At the DFT (LDA) level, the (100) surface plane of Fe₃Co [Pmma] (4.0 Å thick film) shows a work function of 4.79 eV.
According to optB88-vdW, LaLuSc₂Al₄O₁₂ [C2/m] has a harmonic average of the effective mass of holes over crystal directions of 1.536 m_e.